r²SCAN predicts that the Zn_Ga-O_As complex in zinc-blende GaAs (charge 0, C3v symmetry, local vibrational mode: the 2nd highest of 2) (remark: may lie within the host's longitudinal optical band) has a fractional contribution of the defect's oxygen atom to the kinetic energy of the mode of 0.44, a largest single-atom fractional contribution to the mode kinetic energy among the 3 Ga neighbors 2.02 Å away from the O of the defect of 0.07, a fraction of the mode's kinetic energy on a Ga atom 2.02 Å from the defect's O atom (2nd largest fraction among 3 such atoms) of 0.07, a squared amplitude of the normalised mass-weighted eigenvector on a Ga atom 2.02 Å from the defect O, 3rd largest of 3 such values of 0.07 and an angle between ⟨111⟩ and the displacement of the defect O atom of 0 °.
r²SCAN gives In on Ga's site next to Li on Ga's site in wurtzite GaN (space group P63mc) (charge -2, Cs symmetry, local vibrational mode: the 5th highest of 9, in a phonon gap) a fractional contribution of the defect's lithium atom to the kinetic energy of the mode of 0.53, a fraction of the mode's kinetic energy on an N atom 2.03 Å from the defect's Li (larger fraction of 2 such atoms) of 0.18, a KE(N)/KE(mode) for N at 2.03 Å from defect Li (lower ratio of 2 such atoms) of 0.11, a fractional contribution to the kinetic energy of the mode from one nitrogen atom located 2.02 Å from the defect lithium of 0.06 and a vibration angle of the defect's Li atom with respect to the c-axis of 67 °.
r²SCAN predicts that the Si_In-Be_In complex in zinc-blende InP (charge 0, Cs symmetry, local vibrational mode: the highest of 12 found about its light atoms) (remark: further local modes may be missing; the cell may be too small) has a fractional contribution of the defect's beryllium atom to the kinetic energy of the mode of 0.83, a fraction of the mode's kinetic energy on a P atom 2.24 Å from the defect's Be atom (larger fraction of 2 such atoms) of 0.08, a squared amplitude of the normalised mass-weighted eigenvector on a P atom 2.24 Å from the defect Be, smaller of 2 such values of 0.08 and an angle between ⟨110⟩ and the displacement of the defect Be atom of 0 °.
r²SCAN gives the Cu_Zn-Al_Zn complex in B4 ZnO (charge 0, C1 symmetry, local vibrational mode: the 5th highest of 7, in a phonon gap) (remark: the structure may be metastable in r2SCAN) a fractional contribution to the kinetic energy of the mode from one oxygen atom located 1.75 Å from the defect aluminum of 0.25, a fractional contribution of the defect's aluminum atom to the kinetic energy of the mode of 0.15, a fractional contribution to the kinetic energy of the mode from one oxygen atom located 1.79 Å from the defect aluminum of 0.13, a fraction of the mode's kinetic energy on an O atom 1.80 Å from the defect's Al (larger fraction of 2 such atoms) of 0.07, a fraction of the mode's kinetic energy on a nearby Zn atom of 0.06 and a KE(O)/KE(mode) for O at 1.80 Å from defect Al (lower ratio of 2 such atoms) of 0.03.
r²SCAN gives the Si_Hf-Si_Hf complex in polar orthorhombic HfO2 (space group Pca21) (charge -2, C1 symmetry, local vibrational mode: the 4th highest of 7) a fractional contribution to the kinetic energy of the mode from one oxygen atom located 1.67 Å from the defect silicon of 0.30, a proportion of the vibrational mode's kinetic energy carried by the defect Si with the larger separation from its closest O of 0.21, a fractional contribution to the kinetic energy of the mode from one oxygen atom located 1.66 Å from the defect silicon of 0.20, a proportion of the vibrational mode's kinetic energy carried by the defect Si with the smaller separation from its closest O of 0.08 and a fractional contribution to the kinetic energy of the mode from one oxygen atom located 1.63 Å from the defect silicon of 0.07.
r²SCAN predicts that the O_i defect in C-type Y2O3 (charge 0, C1 symmetry, local vibrational mode: the only one, mainly a stretch of O-O) has a normalised kinetic energy distribution (KED) weight in the mode for a neighbouring O atom 1.48 Å away from the defect's O of 0.59, a fractional contribution of the defect's oxygen atom to the kinetic energy of the mode of 0.40 and an angle between ⟨110⟩ and the displacement of the defect O atom of 10 °.
r²SCAN predicts that C on O's site next to N on O's site in HfZrO4 (space group Pc) (polar orthorhombic phase, Hf and Zr in alternate (001) planes, charge -1, at a 4-fold site of O and a 3-fold site of O, C1 symmetry, local vibrational mode: the only one, mainly a stretch of N-C) has a fractional contribution of the defect's carbon atom to the kinetic energy of the mode of 0.56 and a fractional contribution of the defect's nitrogen atom to the kinetic energy of the mode of 0.37.
r²SCAN gives the H_i-H_i complex in zinc-blende GaP (charge 0, D2d symmetry, local vibrational mode: the 2nd highest of 3, mainly a rattling of the whole H2 molecule, 2-fold degenerate) a fraction of the mode's kinetic energy on the other of the two defect H atoms of 0.49 and a fraction of the mode's kinetic energy on one of the two H atoms of the defect of 0.49.